[r2SCAN] Sr2PdPt (P21/m): shear modulus = 23.3 GPa, Young's modulus = 60.2 GPa, Poisson's ratio = 0.30, density ρ = 7.42 g/cc, K = 48.8 GPa, universal elastic anisotropy (AU) = 0.24
[r2SCAN] Fr2MgF4 (I4/mmm): shear modulus = 17.8 GPa, Young's modulus = 45.3 GPa, Poisson's ratio = 0.27, density ρ = 6.63 g/cc, K = 31.0 GPa, universal elastic anisotropy (AU) = 1.1